At the optB88-vdW level, a neutral vacancy on the molybdenum sublattice (VMo) in hexagonal WMoS2Se2 [#187] (under -1.5% of biaxial strain in the (0001) plane (on the ordered crystal's own axes), 24-atom cell, from the pure elements) (remark: doubtful: it includes the strain energy of another functional's geometry) shows a formation energy of 4.23 eV.
At the SevenNet-l3i5 (machine-learned potential) level, a neutral vacancy on the titanium sublattice (VTi) in trigonal Hf2TiNb3N6 [#156] (48-atom cell, from the pure elements) shows a formation energy of 3.64 eV.
At the MACE-MPA-0+D3(BJ) (machine-learned potential) level, neutral antisite zirconium on the hafnium sublattice (ZrHf) (site 3 of 3) in monoclinic Hf3ZrSe5Te3 [#6] (24-atom cell, from the pure elements) shows a formation energy of -0.08 eV.
According to r2SCAN, a neutral vacancy on the carbon sublattice (VC) in tetragonal ZrTiHf2C2N2 [#123] (32-atom cell, from the pure elements) has a formation energy of 1.97 eV.
At the MACE-MPA-0 (machine-learned potential) level, a neutral vacancy on the cadmium sublattice (VCd) in cubic ordered Zn0.25Cd0.75O [#215] (32-atom cell, from the pure elements) shows a formation energy of 4.07 eV.
At the PET-OMat-S (machine-learned potential) level, a neutral Te vacancy in a sheet of HfTe2 (36-atom cell, Hf-rich) shows a formation energy of 0.75 eV.
According to PET-OMat-S (machine-learned potential), a neutral vacancy on the gallium sublattice (VGa) in trigonal ScGaAlN3 [#156] (24-atom cell, from the pure elements) has a formation energy of 5.14 eV.
At the LDA level, a neutral vacancy on the oxygen sublattice (VO) (site 4 of 4) in monoclinic NaInW2O8 (sodium indium double tungstate) [#3] (24-atom cell, from the pure elements) shows a formation energy of 5.62 eV.
At the PBEsol level, a neutral vacancy on the strontium sublattice (VSr) in tetragonal Sr2ZrRuO6 [#87] (30-atom cell, from the pure elements) shows a formation energy of 5.87 eV.
According to PBEsol, a neutral vacancy on the nitrogen sublattice (VN) in NaCl-type gallium(III) nitride (32-atom cell, Ga-rich) (remark: doubtful: it includes the strain energy of another functional's geometry) has a formation energy of 1.77 eV.
At the PET-OMAD-S (machine-learned potential) level, a neutral vacancy on the carbon sublattice (VC) (site 2 of 2) in rhombohedral Hf5Al2C3 [#166] (30-atom cell, from the pure elements) shows a formation energy of 3.06 eV.
At the PET-OMat-S+D3(BJ) (machine-learned potential) level, a neutral vacancy on the molybdenum sublattice (VMo) (site 1 of 2) in trigonal W2Mo2S7Te [#156] (36-atom cell, from the pure elements) shows a formation energy of 6.30 eV.
According to PET-OMat-S+D3(BJ) (machine-learned potential), a neutral vacancy on the barium sublattice (VBa) in cubic Ba2ZrTiO6 [#225] (40-atom cell, from the pure elements) has a formation energy of 8.61 eV.
According to rVV10, neutral antisite sulfur on the selenium sublattice (SSe) in orthorhombic ordered SnS0.5Se0.5 [#31] (32-atom cell, from the pure elements) has a formation energy of -0.31 eV.
According to SCAN, a neutral vacancy on the tin sublattice (VSn) in stannite Cu2HgSnS4 (32-atom cell, from the pure elements) (remark: doubtful: it includes the strain energy of another functional's geometry) has a formation energy of 3.60 eV.
At the PBE level, a neutral vacancy on the selenium sublattice (VSe) in trigonal ordered ZnS0.75Se0.25 [#156] (32-atom cell, from the pure elements) shows a formation energy of 3.29 eV.
At the LDA level, a neutral Ge-on-Si antisite (site 7 of 7) in Sn2Ge3Si7 [P3m1] (36-atom cell, from the pure elements) (remark: doubtful: it includes the strain energy of another functional's geometry) shows a formation energy of -0.08 eV.
At the MACE-MPA-0+D3(BJ) (machine-learned potential) level, the neutral lithium self-interstitial (Li_i) in orthorhombic Li2CuO2 (dilithium cuprate) [#71] (25-atom cell, from the pure elements) shows a formation energy of -0.71 eV.
At the SevenNet-l3i5 (machine-learned potential) level, neutral antisite zirconium on the hafnium sublattice (ZrHf) in a sheet of ordered Hf0.5Zr0.5Se2 (36-atom cell, from the pure elements) shows a formation energy of 0.06 eV.
According to r2SCAN, a neutral Nb vacancy in TaNbS3Se [P3m1] (24-atom cell, from the pure elements) (remark: doubtful: it includes the strain energy of another functional's geometry) has a formation energy of 5.95 eV.
According to PET-OMat-S (machine-learned potential), neutral antisite gallium on the antimony sublattice (GaSb) in zinc blende gallium(III) antimonide [#216] (32-atom cell, Sb-rich) has a formation energy of 1.21 eV.
According to PBEsol, a neutral Zr-on-Pb antisite (5-fold site) in Pb3ZrTi2O9 [Cm] (30-atom cell, from the pure elements) has a formation energy of -2.27 eV.
According to PET-OMat-S (machine-learned potential), a neutral Si vacancy in stishovite (SiO2) [P42/mnm] (24-atom cell, Si-rich) has a formation energy of 13.65 eV.
At the r2SCAN level, a neutral Cu interstitial in AlPO4 [I-4] (under -1.5% of biaxial strain in the (001) plane, 48-atom cell, from the pure elements) (remark: doubtful: it includes the strain energy of another functional's geometry) shows a formation energy of 4.06 eV.
At the PBE+D4 level, a neutral vacancy on the nitrogen sublattice (VN) (next to 1 Ga and 3 In) in monoclinic In2GaAlN4 [#6] (32-atom cell, from the pure elements) (remark: doubtful: it includes the strain energy of another functional's geometry) shows a formation energy of 1.91 eV.
According to LDA, neutral antisite tungsten on the vanadium sublattice (W_V) in rhombohedral VW2N3 [#155] (24-atom cell, from the pure elements) has a formation energy of 2.84 eV.
At the PBE level, a neutral vacancy on the indium sublattice (VIn) (next to 9 Ta) in hexagonal Ta6In5 [#194] (44-atom cell, Ta-rich) shows a formation energy of 3.66 eV.
According to r2SCAN, a neutral vacancy on the hafnium sublattice (VHf) in rhombohedral SrHfSb2 [#166] (28-atom cell, from the pure elements) has a formation energy of 3.67 eV.
At the GFN1-xTB (tight binding) level, a neutral platinum vacancy (VPt) in cubic Pt (platinum) [#225] (27-atom cell, from the pure elements) shows a formation energy of -0.31 eV. As measured, Pt (Fm-3m) has a vacancy formation energy of 30 kcal/mol (average of experimental values).
At the r2SCAN level, a neutral vacancy on the titanium sublattice (VTi) (6-fold site) in rhombohedral NaBiTi2O6 (NBT) [#146] (30-atom cell, from the pure elements) shows a formation energy of 13.61 eV.
At the RPBE level, a neutral Cu vacancy (3-fold site) in Cu2SnMoS6 [R3] (30-atom cell, from the pure elements) (remark: doubtful: it includes the strain energy of another functional's geometry) shows a formation energy of 0.86 eV.
According to LDA, a neutral vacancy on the silicon sublattice (VSi) (site 1 of 4) in monoclinic GeSi2C3 [#8] (36-atom cell, from the pure elements) (remark: doubtful: it includes the strain energy of another functional's geometry) has a formation energy of 1.61 eV.